Relaxed structures from a DFT study of interstitial H near the interface of amorphous SiO2 on β-Ga2O3(-201)

They can include metastable forms and reference structures, such as a clean host or a free molecule. Learned potentials proposed many of the starting structures, and made any amorphous part.

A periodic cell (Ga60HO156Si33, net moment 1 μB), relaxed in HSE06:
250
Lattice="10.5862 0 0 0.3246 10.5813 0 0 0 27.0751" pbc="T T T"
H 1.771 2.562 0.106
Ga 9.947 2.912 0.286
Ga 4.099 6.855 0.303
Ga 8.006 0.596 0.376
Ga 1.708 4.866 0.657
O 3.48 5.18 0.799
O 1.415 3.003 0.904
O 5.809 7.191 0.926
O 8.036 9.402 0.911
O 9.74 1.061 0.962
O 8.986 6.599 1.059
O 2.126 0.358 1.204
Ga 6.369 8.853 1.349
O 10.776 8.903 1.295
O 6.919 1.659 1.392
O 3.028 8.016 1.392
O 4.076 2.393 1.478
O 6.279 4.489 1.471
O 5.13 10.128 1.54
O 9.104 3.879 1.608
O 0.841 5.989 1.767
Ga 4.534 4.107 2.203
Ga 0.082 0.116 2.328
Ga 5.313 1.236 2.335
Ga 7.451 3.246 2.278
Ga 9.021 8.467 2.288
Ga 2.469 2.087 2.448
Ga 6.557 6.115 2.351
Ga 3.519 9.628 2.43
Ga 9.678 5.476 2.533
Ga 1.469 7.587 2.452
O 7.181 8.018 2.992
O 0.792 1.579 3.292
O 2.894 3.737 3.31
O 1.703 9.355 3.343
O 9.506 10.035 3.331
O 5.038 5.692 3.376
O 10.025 7.304 3.432
O 3.481 0.766 3.485
O 5.746 2.889 3.451
O 7.936 5.349 3.456
O 6.352 0.119 3.643
O 8.509 2.283 3.66
O 4.53 8.556 3.686
O 10.691 4.412 3.759
O 2.309 6.581 3.819
Ga 8.015 0.614 4.19
Ga 10.202 2.715 4.183
Ga 1.812 4.866 4.233
Ga 4.037 6.894 4.278
Ga 6.184 9.067 4.271
Ga 1.542 9.426 5.242
Ga 3.422 0.932 5.334
Ga 5.598 3.08 5.265
Ga 7.772 5.234 5.299
Ga 9.928 7.332 5.295
O 5.103 1.41 5.884
O 7.282 3.558 5.86
O 9.455 5.662 5.901
O 1.02 7.78 5.867
O 3.219 9.837 5.857
O 0.057 0.043 6.023
O 6.579 6.419 6.032
O 8.724 8.515 6.016
O 7.889 0.72 6.063
O 2.265 2.144 6.09
O 10.092 2.813 6.065
O 4.438 4.253 6.078
O 1.682 4.921 6.099
O 3.853 7.031 6.118
O 6.017 9.169 6.092
Ga 9.39 10.046 7.042
Ga 6.097 0.367 7.141
Ga 0.696 1.569 7.08
Ga 8.3 2.466 7.074
Ga 2.895 3.675 7.116
Ga 10.505 4.55 7.103
Ga 5.052 5.791 7.101
Ga 2.08 6.671 7.089
Ga 7.197 7.928 7.11
Ga 4.234 8.803 7.133
O 9.496 1.228 8.089
O 3.273 5.415 8.12
O 0.533 6.087 8.122
O 5.446 7.554 8.101
O 2.678 8.206 8.11
O 7.609 9.685 8.091
O 4.847 10.367 8.116
O 6.774 1.888 8.17
O 1.098 3.321 8.154
O 8.947 3.957 8.159
O 1.697 0.495 8.325
O 6.097 4.726 8.321
O 8.246 6.822 8.301
O 10.407 8.96 8.258
O 3.919 2.621 8.382
Ga 9.939 7.283 8.827
Ga 7.776 5.152 8.905
Ga 1.51 9.398 8.858
Ga 3.371 0.955 8.973
Ga 5.597 3.071 8.968
Ga 9.353 1.336 9.929
Ga 0.955 3.423 10.031
Ga 3.132 5.521 9.973
Ga 5.275 7.667 9.962
Ga 7.432 9.818 9.958
O 6.995 8.091 10.41
O 9.153 10.249 10.41
O 4.822 5.966 10.47
O 0.415 1.772 10.58
O 2.631 3.877 10.611
O 9.828 7.303 10.682
O 4.193 8.912 10.689
O 1.32 9.414 10.693
O 5.982 0.362 10.827
O 3.148 1.144 10.787
O 5.628 3.239 10.823
O 7.67 5.198 10.779
O 2.038 6.764 10.769
O 10.366 4.573 10.931
O 8.321 2.286 11.261
Ga 7.982 7.034 11.605
Ga 10.226 9.168 11.605
Ga 0.502 6.18 11.684
Ga 2.703 8.366 11.74
Ga 5.738 4.92 11.802
Ga 1.492 0.698 11.903
Ga 6.422 1.84 11.975
Ga 3.54 2.795 12.012
Ga 8.777 4.135 11.977
Ga 4.668 10.449 11.954
O 8.652 8.644 12.457
O 10.384 0.167 12.635
O 6.37 6.471 12.625
O 2.942 10.001 12.681
O 4.759 1.586 12.777
O 4.197 4.415 12.828
O 0.693 7.852 12.83
Ga 9.125 1.407 12.911
O 1.928 2.305 12.925
O 8.964 5.943 12.942
O 1.42 5.156 13.015
O 3.652 7.28 13.009
O 6.975 3.679 13.168
O 5.7 9.37 13.181
O 7.487 0.739 13.336
O 9.688 3.098 13.337
Ga 7.478 9.509 13.524
Ga 3.096 5.678 13.582
Ga 0.841 3.537 13.729
Ga 5.387 7.634 13.715
Si 8.403 6.568 14.411
O 7.386 7.847 14.517
Si 0.548 7.874 14.461
Si 6.98 3.86 14.82
O 0.852 9.373 14.943
O 9.769 7.212 15.038
O 1.654 6.856 15.062
O 7.785 5.248 15.154
O 0.75 4.18 15.442
O 4.843 7.24 15.404
O 7.647 2.546 15.517
O 5.491 3.962 15.489
O 9.256 0.396 15.626
O 3.143 5.153 15.639
Si 1.504 5.489 15.943
Si 0.483 10.437 16.093
O 1.148 1.134 16.297
Si 8.1 1.27 16.39
O 3.226 2.798 16.433
Si 4.178 4.095 16.399
Si 4.871 8.034 16.762
O 3.922 9.372 16.832
O 6.858 0.355 16.897
O 6.394 8.485 17.149
Si 2.117 1.998 17.296
O 0.95 5.919 17.37
O 0.51 9.548 17.43
O 8.895 1.733 17.706
O 4.498 4.582 17.915
O 4.266 7.147 17.996
Si 6.755 9.797 18.005
O 3.03 1.05 18.204
O 8.069 4.141 18.194
O 1.292 2.93 18.339
Si 3.817 10.107 18.282
O 9.149 6.409 18.712
Si 4.878 5.906 18.806
O 6.478 6.129 18.833
Si 10.769 6.26 18.753
O 5.365 10.131 18.825
Si 8.433 2.726 18.868
Si 1.002 9.199 18.927
O 7.995 9.539 19.025
Si 7.901 5.46 19.116
O 2.588 9.44 19.127
O 0.76 7.651 19.282
O 7.073 2.18 19.569
Si 0.613 3.439 19.727
O 0.553 5.051 19.738
O 10.562 10.086 19.828
O 9.703 2.837 19.852
O 4.301 5.876 20.316
Si 9.017 9.794 20.265
O 7.909 4.967 20.656
O 8.136 0.452 21.118
Si 6.958 1.537 21.06
O 1.378 3.048 21.07
O 5.52 0.841 21.293
O 9.114 8.553 21.301
O 3.344 10.236 21.712
Si 4.399 5.573 21.921
Si 7.306 4.337 22.027
Si 4.146 0.791 22.142
O 3.549 2.27 22.097
O 7.325 2.72 22.089
O 5.744 4.714 22.154
Si 2.356 3.314 22.319
O 3.047 4.769 22.325
O 0.895 8.786 22.536
Si 9.834 8.638 22.757
Si 2.196 9.741 22.811
O 4.504 6.859 22.901
O 8.272 4.889 23.187
O 1.279 0.563 23.31
O 9.334 7.311 23.537
O 9.277 9.961 23.519
O 4.527 0.526 23.688
O 1.53 3.072 23.718
O 3.09 9.145 24.011
Si 8.268 6.215 24.113
O 6.73 6.633 24.188
Si 5.228 7.181 24.348
Si 0.963 1.703 24.375
O 9.966 1.577 24.639
O 5.563 8.764 24.583
Si 4.424 9.873 24.616
Si 9.001 0.264 24.871
O 7.692 0.755 25.642
O 8.673 5.86 25.617
O 4.311 6.71 25.574
O 1.725 1.426 25.823
O 9.95 9.801 25.951
O 4.116 10.428 26.105
O 10.77 7.338 26.273
O 1.816 9.377 26.328
Si 2.309 0.132 26.669
O 0.174 4.827 26.661
Si 9.77 6.146 26.743
Si 0.366 8.852 26.724

A periodic cell (Ga60HO156Si33, charge -1), relaxed in HSE06:
250
Lattice="10.5862 0 0 0.3246 10.5813 0 0 0 27.0751" pbc="T T T"
Ga 4.197 6.802 0.34
Ga 8.023 0.616 0.377
Ga 1.903 4.861 0.369
Ga 10.261 2.99 0.646
O 9.79 1.17 0.821
O 8.076 9.422 0.916
O 1.457 3.159 1.015
O 5.893 7.193 0.967
O 3.622 5.24 1.083
O 8.873 6.52 1.136
O 2.025 0.328 1.183
O 10.751 8.875 1.26
O 6.961 1.64 1.433
O 3.087 8.018 1.368
Ga 6.414 8.865 1.368
O 4.144 2.416 1.482
O 6.379 4.475 1.525
O 5.153 10.124 1.535
O 0.863 5.931 1.582
O 9.16 3.793 1.834
Ga 0.175 0.109 2.236
Ga 5.311 1.229 2.34
Ga 2.464 2.195 2.329
Ga 4.612 4.122 2.261
Ga 9.068 8.466 2.294
Ga 7.471 3.208 2.362
Ga 6.679 6.111 2.363
Ga 1.536 7.48 2.354
Ga 3.529 9.62 2.414
Ga 9.776 5.466 2.544
O 7.246 8.053 3.022
O 0.791 1.59 3.243
O 1.728 9.31 3.303
O 9.563 10.074 3.26
O 3.473 0.764 3.426
O 10.106 7.291 3.412
O 5.799 2.869 3.481
O 3.037 3.644 3.469
O 8.026 5.398 3.522
O 5.196 5.687 3.486
O 6.37 0.12 3.662
O 4.553 8.556 3.687
O 8.511 2.269 3.76
O 0.179 4.436 3.82
O 2.364 6.534 3.773
Ga 8.053 0.578 4.184
Ga 10.227 2.729 4.155
Ga 1.908 4.818 4.236
Ga 4.087 6.877 4.252
Ga 6.204 9.064 4.27
Ga 1.57 9.407 5.186
Ga 3.424 0.95 5.263
Ga 5.612 3.083 5.28
Ga 7.794 5.237 5.323
Ga 9.968 7.303 5.272
O 3.23 9.855 5.84
O 5.098 1.411 5.885
O 7.289 3.568 5.905
O 1.052 7.771 5.858
O 0.085 0.017 6.011
O 9.477 5.666 5.951
O 8.761 8.493 6.009
O 7.905 0.692 6.069
O 2.287 2.135 6.1
O 10.118 2.808 6.067
O 4.468 4.251 6.118
O 1.722 4.922 6.115
O 6.612 6.415 6.083
O 3.874 7.034 6.107
O 6.037 9.165 6.096
Ga 9.419 10.027 7.022
Ga 6.11 0.36 7.12
Ga 0.718 1.551 7.053
Ga 8.329 2.454 7.06
Ga 2.917 3.67 7.118
Ga 10.54 4.54 7.099
Ga 5.071 5.799 7.11
Ga 2.108 6.668 7.076
Ga 7.223 7.927 7.114
Ga 4.247 8.809 7.105
O 9.518 1.214 8.078
O 3.299 5.425 8.132
O 0.568 6.08 8.141
O 5.454 7.562 8.106
O 2.7 8.209 8.107
O 7.625 9.673 8.09
O 4.866 10.36 8.121
O 6.795 1.875 8.174
O 1.122 3.318 8.16
O 8.976 3.939 8.182
O 1.704 0.498 8.334
O 8.26 6.827 8.332
O 10.42 8.958 8.269
O 3.932 2.624 8.4
O 6.11 4.732 8.352
Ga 9.963 7.274 8.821
Ga 1.528 9.396 8.848
Ga 7.799 5.144 8.899
Ga 3.386 0.951 8.96
Ga 5.619 3.065 8.96
Ga 9.359 1.344 9.908
Ga 7.433 9.826 9.944
Ga 0.962 3.43 10.022
Ga 3.141 5.529 9.971
Ga 5.277 7.678 9.953
O 6.99 8.108 10.43
O 9.149 10.266 10.422
O 4.823 5.985 10.493
O 0.41 1.786 10.588
O 2.631 3.891 10.624
O 9.837 7.31 10.685
O 4.198 8.918 10.698
O 1.327 9.42 10.69
O 5.986 0.365 10.83
O 3.15 1.147 10.783
O 5.63 3.243 10.825
O 7.676 5.204 10.784
O 2.05 6.77 10.783
O 10.377 4.58 10.938
O 8.324 2.297 11.252
Ga 7.989 7.038 11.598
Ga 10.23 9.174 11.595
Ga 0.509 6.189 11.684
Ga 2.707 8.374 11.743
Ga 5.746 4.926 11.8
Ga 1.494 0.701 11.892
Ga 4.668 10.455 11.948
Ga 6.42 1.847 11.971
Ga 3.544 2.799 12.001
Ga 8.785 4.143 11.971
O 8.663 8.644 12.466
O 10.388 0.171 12.634
O 6.379 6.472 12.642
O 2.942 10.009 12.684
O 4.759 1.59 12.778
O 4.202 4.417 12.833
O 0.694 7.859 12.835
Ga 9.127 1.413 12.879
O 1.931 2.311 12.924
O 8.963 5.947 12.946
O 1.419 5.168 13.027
O 3.652 7.291 13.025
O 6.964 3.685 13.171
O 5.698 9.38 13.187
O 7.492 0.749 13.33
O 9.686 3.102 13.334
Ga 7.478 9.519 13.511
Ga 3.1 5.68 13.573
Ga 0.841 3.541 13.722
Ga 5.391 7.642 13.721
Si 8.389 6.577 14.406
Si 0.532 7.884 14.462
O 7.378 7.862 14.522
Si 6.961 3.874 14.819
O 0.822 9.387 14.944
O 9.755 7.217 15.039
O 1.639 6.877 15.08
O 7.767 5.26 15.155
O 0.74 4.187 15.437
O 4.836 7.254 15.413
O 7.624 2.56 15.519
O 5.472 3.976 15.497
O 9.225 0.404 15.646
O 3.126 5.168 15.649
Si 1.484 5.501 15.941
Si 0.457 10.451 16.092
O 1.12 1.153 16.282
Si 8.066 1.285 16.395
O 3.207 2.811 16.447
Si 4.159 4.11 16.408
Si 4.846 8.046 16.771
O 3.893 9.382 16.841
O 6.817 0.376 16.895
O 6.365 8.504 17.168
Si 2.08 2.014 17.291
O 0.907 5.921 17.366
O 0.497 9.568 17.431
O 8.845 1.755 17.718
O 4.481 4.596 17.924
O 4.235 7.158 18.002
Si 6.72 9.825 18.013
O 2.977 1.057 18.205
O 8 4.157 18.226
O 1.242 2.942 18.325
Si 3.78 10.12 18.289
O 9.111 6.41 18.729
Si 4.842 5.921 18.825
Si 10.733 6.266 18.752
O 5.329 10.161 18.831
Si 8.376 2.74 18.885
O 6.44 6.158 18.87
Si 0.972 9.21 18.93
O 7.963 9.578 19.027
O 2.56 9.442 19.137
Si 7.857 5.476 19.155
O 0.723 7.661 19.27
O 7.025 2.185 19.592
Si 0.571 3.448 19.721
O 0.525 5.06 19.736
O 10.532 10.103 19.822
O 9.657 2.859 19.853
O 4.249 5.885 20.325
Si 8.987 9.818 20.269
O 7.869 4.99 20.696
O 8.122 0.478 21.127
Si 6.928 1.548 21.091
O 1.339 3.04 21.05
O 5.506 0.827 21.342
O 9.077 8.56 21.278
O 3.33 10.241 21.707
Si 4.33 5.583 21.937
O 3.517 2.284 22.05
O 7.278 2.741 22.109
Si 7.254 4.36 22.069
Si 4.11 0.807 22.161
O 5.686 4.734 22.17
Si 2.306 3.303 22.311
O 2.982 4.764 22.313
O 0.874 8.773 22.474
Si 9.821 8.626 22.729
Si 2.139 9.769 22.773
O 4.386 6.87 22.913
O 1.144 0.587 23.174
O 8.214 4.887 23.246
O 9.372 7.274 23.488
O 9.248 9.936 23.499
O 4.426 0.59 23.727
O 1.474 3.044 23.693
O 6.715 6.803 23.905
O 2.99 9.215 24.018
Si 8.212 6.284 24.078
Si 0.886 1.669 24.33
Si 5.213 7.225 24.305
O 5.475 8.817 24.539
O 9.892 1.564 24.643
Si 4.333 9.915 24.638
Si 8.975 0.216 24.872
O 8.402 6.077 25.643
O 4.471 6.675 25.605
O 7.67 0.707 25.651
O 1.619 1.297 25.731
O 9.936 9.716 25.906
H 2.1 5.244 25.97
O 4.032 10.406 26.142
O 10.627 7.188 26.316
O 1.768 9.258 26.336
Si 2.189 0.077 26.645
O 10.199 4.539 26.65
Si 0.307 8.715 26.69
Si 9.552 6.02 26.772

A periodic cell (Ga60HO156Si33, charge -1), relaxed in HSE06:
250
Lattice="10.5862 0 0 0.3246 10.5813 0 0 0 27.0751" pbc="T T T"
Ga 4.109 6.826 0.328
Ga 8.054 0.61 0.373
Ga 10.135 2.851 0.453
Ga 1.717 4.784 0.691
O 3.49 5.178 0.862
O 5.828 7.193 0.923
O 8.068 9.404 0.897
O 9.738 1.048 1.083
O 1.31 3.053 1.079
O 9.02 6.616 1.07
O 2.118 0.386 1.193
Ga 6.396 8.859 1.322
O 10.791 8.907 1.304
O 6.94 1.661 1.381
O 3.06 8.012 1.413
O 4.1 2.417 1.459
O 6.302 4.503 1.479
O 5.152 10.132 1.505
O 9.139 3.884 1.645
O 0.874 5.986 1.792
Ga 4.55 4.109 2.21
Ga 5.311 1.252 2.306
Ga 2.421 2.135 2.332
Ga 7.482 3.248 2.252
Ga 9.044 8.446 2.271
Ga 0.092 0.095 2.393
Ga 6.583 6.125 2.356
Ga 3.531 9.656 2.392
Ga 9.72 5.467 2.531
Ga 1.498 7.577 2.45
O 7.19 8.032 2.984
O 1.713 9.348 3.347
O 3.489 0.779 3.433
O 0.816 1.533 3.381
O 5.774 2.896 3.443
O 2.951 3.707 3.367
O 5.072 5.707 3.398
O 10.042 7.303 3.443
O 9.505 9.999 3.374
O 7.963 5.383 3.468
O 6.35 0.139 3.638
O 8.514 2.292 3.681
O 4.529 8.584 3.686
O 10.701 4.427 3.816
O 2.324 6.588 3.847
Ga 8.02 0.617 4.173
Ga 10.221 2.713 4.17
Ga 1.844 4.856 4.216
Ga 6.189 9.084 4.248
Ga 4.055 6.914 4.265
Ga 5.609 3.087 5.246
Ga 1.556 9.43 5.235
Ga 3.418 0.956 5.267
Ga 7.789 5.238 5.293
Ga 9.942 7.333 5.289
O 5.094 1.424 5.877
O 7.285 3.572 5.875
O 9.458 5.678 5.937
O 1.026 7.794 5.887
O 3.225 9.867 5.855
O 0.07 0.036 6.041
O 6.599 6.42 6.048
O 8.742 8.51 6.037
O 7.891 0.722 6.061
O 2.281 2.145 6.1
O 10.098 2.815 6.074
O 4.461 4.258 6.089
O 1.702 4.928 6.104
O 3.872 7.048 6.117
O 6.031 9.177 6.081
Ga 9.399 10.048 7.035
Ga 6.103 0.375 7.114
Ga 0.709 1.571 7.066
Ga 8.314 2.469 7.061
Ga 2.911 3.68 7.1
Ga 10.523 4.55 7.093
Ga 5.068 5.8 7.092
Ga 2.096 6.676 7.077
Ga 7.209 7.934 7.103
Ga 4.246 8.818 7.112
O 9.5 1.228 8.088
O 3.291 5.427 8.119
O 0.554 6.087 8.135
O 5.458 7.568 8.099
O 2.694 8.215 8.11
O 7.614 9.693 8.089
O 4.863 10.371 8.118
O 6.783 1.891 8.169
O 1.11 3.325 8.156
O 8.962 3.954 8.173
O 1.699 0.508 8.337
O 6.102 4.74 8.338
O 8.248 6.835 8.325
O 10.409 8.972 8.279
O 3.924 2.636 8.391
Ga 9.951 7.284 8.816
Ga 1.521 9.403 8.848
Ga 7.789 5.154 8.896
Ga 3.382 0.962 8.956
Ga 5.609 3.076 8.956
Ga 9.358 1.345 9.916
Ga 5.284 7.678 9.95
Ga 7.435 9.829 9.944
Ga 0.963 3.429 10.019
Ga 3.142 5.529 9.962
O 6.996 8.109 10.428
O 9.15 10.266 10.427
O 4.825 5.984 10.482
O 0.413 1.785 10.589
O 2.634 3.891 10.617
O 9.838 7.309 10.68
O 4.205 8.917 10.695
O 1.331 9.422 10.691
O 5.99 0.366 10.833
O 3.157 1.15 10.78
O 5.63 3.244 10.822
O 7.676 5.203 10.781
O 2.054 6.77 10.776
O 10.377 4.578 10.934
O 8.325 2.296 11.257
Ga 7.995 7.037 11.597
Ga 10.235 9.173 11.595
Ga 0.512 6.186 11.676
Ga 2.713 8.373 11.738
Ga 5.748 4.928 11.792
Ga 1.501 0.699 11.889
Ga 4.677 10.454 11.948
Ga 6.428 1.848 11.972
Ga 3.552 2.797 11.995
Ga 8.786 4.14 11.971
O 8.671 8.64 12.466
O 10.396 0.168 12.637
O 6.384 6.47 12.634
O 2.951 10.008 12.68
O 4.766 1.591 12.777
O 4.209 4.417 12.829
O 0.704 7.852 12.829
Ga 9.134 1.409 12.889
O 1.941 2.306 12.918
O 8.972 5.944 12.941
O 1.426 5.161 13.015
O 3.66 7.29 13.021
O 6.981 3.679 13.171
O 5.707 9.375 13.189
O 7.498 0.744 13.334
O 9.695 3.099 13.334
Ga 7.488 9.514 13.513
Ga 3.105 5.679 13.566
Ga 0.85 3.535 13.714
Ga 5.399 7.636 13.716
Si 8.409 6.571 14.405
Si 0.554 7.869 14.456
O 7.395 7.853 14.519
Si 6.989 3.865 14.819
O 0.861 9.366 14.944
O 9.775 7.211 15.036
O 1.659 6.854 15.064
O 7.796 5.25 15.154
O 0.765 4.171 15.432
O 4.865 7.231 15.41
O 7.649 2.547 15.52
O 5.504 3.975 15.499
O 9.263 0.394 15.615
O 3.15 5.156 15.654
Si 1.509 5.482 15.938
Si 0.489 10.438 16.082
O 1.162 1.133 16.268
Si 8.113 1.271 16.385
O 3.252 2.791 16.423
Si 4.188 4.1 16.405
Si 4.889 8.025 16.766
O 3.933 9.359 16.827
O 6.877 0.353 16.906
O 6.41 8.481 17.157
Si 2.127 1.995 17.27
O 0.934 5.91 17.359
O 0.511 9.567 17.429
O 8.925 1.739 17.688
O 4.501 4.579 17.928
O 4.286 7.144 18.005
Si 6.767 9.796 18.013
O 3.025 1.041 18.186
O 8.07 4.126 18.22
O 1.296 2.936 18.297
Si 3.82 10.101 18.273
O 9.149 6.392 18.735
Si 4.882 5.901 18.827
Si 10.77 6.251 18.751
O 5.368 10.131 18.815
Si 8.458 2.706 18.87
O 6.484 6.112 18.865
Si 1.002 9.198 18.923
O 7.998 9.535 19.041
O 2.59 9.433 19.115
Si 7.905 5.44 19.151
O 0.763 7.647 19.262
O 7.112 2.127 19.562
Si 0.641 3.43 19.703
O 0.571 5.042 19.73
O 9.734 2.822 19.846
O 10.563 10.074 19.833
O 4.297 5.884 20.333
Si 9.024 9.767 20.287
O 7.921 4.943 20.689
O 1.446 3.02 21.008
Si 6.963 1.5 21.059
O 8.14 0.413 21.157
O 5.517 0.816 21.247
O 9.132 8.508 21.293
O 3.368 10.182 21.69
Si 4.394 5.565 21.941
Si 4.158 0.746 22.126
O 3.56 2.228 22.116
O 7.302 2.69 22.082
Si 7.295 4.305 22.051
O 5.736 4.699 22.151
Si 2.365 3.278 22.307
O 3.052 4.739 22.321
O 0.9 8.751 22.535
Si 9.842 8.554 22.764
Si 2.198 9.724 22.793
O 4.502 6.843 22.931
O 1.29 0.57 23.202
O 8.232 4.822 23.241
O 9.374 7.187 23.483
O 4.592 0.457 23.647
O 9.218 9.805 23.576
O 1.48 3.054 23.659
O 3.075 9.161 24.018
Si 8.27 6.171 24.136
O 6.75 6.67 24.166
Si 0.879 1.677 24.287
O 9.865 1.532 24.362
Si 5.231 7.16 24.389
Si 4.404 9.887 24.64
O 5.508 8.74 24.696
Si 8.978 0.243 24.835
O 7.679 0.701 25.64
O 8.661 5.856 25.647
O 4.333 6.622 25.597
O 1.537 1.367 25.748
O 10.077 9.967 25.977
O 4.069 10.567 26.065
H 9.411 2.764 26.189
O 10.674 7.437 26.213
O 1.881 9.346 26.381
Si 2.248 0.202 26.645
O 0.255 4.927 26.634
Si 9.801 6.168 26.738
Si 0.391 8.901 26.733
